We ran PBEsol on HSE06 geometries on substitutional copper in diamond cubic Si (charge 0, spin 1/2, about Cs symmetry, nucleus: Si with 4 Si at 2.34 to 2.36 Å, 2.34 Å from the atom with the most spin, mean of 2 alike) (remark: not the lowest state that a search found; not HSE06's ground state; a mean over unlike nuclei or directions; may be spin-contaminated; sensitive to the k-mesh) and found that its spin density integrated over the atom's Voronoi cell is 0.032 electrons.